DFT results

TASK predicts that extra C atom at an interstitial site near the amorphous HfO₂/amorphous In₃GaZn₂O₈ interface (0.9 Å into the amorphous In3GaZn2O8 from interface 2, bonded to 3 O at charge +4, bonded to 1 In + 2 O at charge +2) (remark: one site in one model; one charge is only metastable; includes a wider rearrangement of the stack; not converged with the cell's size; its depth differs with its charge; the same calculation in HSE06 missed its lab check) has a transition level above valence band of amorphous In3GaZn2O8 (+4/+3) of 3.75 eV.

HISS gives aluminum substituting for indium near the interface of amorphous Al₂O₃ on amorphous In₃GaZn₂O₈ (at a depth of 0.1 Å in amorphous Al₂O₃ from interface 1, 5-fold coordinated by O) (remark: one site in one model; a metastable level in HSE06; the same calculation in HSE06 missed its lab check) a transition level above valence band of amorphous In3GaZn2O8 (+1/0) of 1.20 eV.